Computed values

Crystal  Symmetry  System  Functional  Result
Nb1 O9 Ta1 Zn4  P3c1  -  r2SCAN  mean electron effective mass 0.70 electron masses
Li2Al2SeS3  P1  -  r2SCAN  volume 20.5 Å³ per atom
C$_{12}$H$_{12}$O$_4$  C2/m  under 4.5 GPa  HSE06+D3(BJ)  calculated band gap 5.76 eV
Al8 Co1 Ni4 Ti1  P2/m  -  MACE-MPA-0 (machine-learned potential)  shear modulus (Hill average) 73.34 GPa; Young's modulus (Hill average) 186.6 GPa; Poisson's ratio (Hill average) 0.272; longitudinal speed of sound in a polycrystal 7.008 km/s; transverse speed of sound in a polycrystal 3.920 km/s; elastic Debye temperature 540.9 K
O4 Ru1 Ti1  C2/m  -  r2SCAN  mean distance from the Ru site to its 6 nearest neighbours 1.988 Å
BAsH5Br  Cmc21  -  MS0  onset of strong absorption (10 per μm) 5.625 eV; reflectance at 589 nm 7.268 %; refractive index at 589 nm 1.738; extinction coefficient at 589 nm 0.000; refractive index at 193 nm 2.194; extinction coefficient at 193 nm 0.470
InAl4N2P3  R3m  -1% biaxial strain in the (0001) plane  optPBE-vdW  energy relative to the unstrained cell 2.303 meV/atom; mean in-plane stress, positive in tension -2.075 GPa
Co1 Cu1 Rh1 Ti1  Pmmm  -  BLYP  density of states within about 0.2 eV of the Fermi level 0.772 states/eV per atom; mean Fermi velocity 2.519 10⁵ m/s; spin polarisation near the Fermi level -67.43 %; largest spin moment on one atom 0.668 μB